First-principles data

1. C$_{8}$H$_{6}$N$_{2}$O$_{4}$ (C222$_{1}$): r2SCAN+rVV10 hole mass (along b) 2.0 m_e, hole mass (along a) 2.1 m_e, hole mass (along c) 18 m_e